Simulation summary

## orthorhombic GeS (germanium(II) sulfide) [#63], scheme: MBD-FI, parts: layers
HSE06+MBD-FI (on r2SCAN+rVV10's structures) results
HSE06+MBD-FI exfoliation energy: 28.4 meV/Å²

## alpha-tin(II) sulfide [#62], scheme: MBD-FI, parts: layers
HSE06+MBD-FI (on r2SCAN+rVV10's structures) results
HSE06+MBD-FI exfoliation energy: 33.1 meV/Å²